Computed values

- CuMg₅O₆ (space group C2/m, No. 12): r²SCAN Cu root mean square displacement (1D RMSD) at 298 K 0.064 Å, Mg root mean square displacement (1D RMSD) at 298 K 0.065 Å, O root mean square displacement (1D RMSD) at 298 K 0.066 Å
- AgPd2S3 (space group P-3m1): r²SCAN Ag root mean square displacement (1D RMSD) at 298 K 0.133 Å, Pd root mean square displacement (1D RMSD) at 298 K 0.095 Å, S root mean square displacement (1D RMSD) at 298 K 0.106 Å